{"compound": "Al10N8AsP", "space_group": "C222", "method": "PET-MAD-S 1.6 (machine-learned potential)", "formation energy [eV atom⁻¹]": -1.26}
{"compound": "Co-Ag-Al compound CoAg6Al", "space_group": "P4/mmm", "method": "r²SCAN", "remark": "not the ground state; doubtful", "formation energy [eV atom⁻¹]": 0.11}
{"compound": "Sc-Co-Cu compound Sc4CoCu3", "space_group": "Pmm2", "method": "r²SCAN", "remark": "doubtful: it includes the strain energy of another functional's geometry", "formation energy [eV atom⁻¹]": -0.22}
{"compound": "Co4AsP3S4", "space_group": "Cm", "method": "GGA-PBEsol", "formation energy [eV atom⁻¹]": -0.66}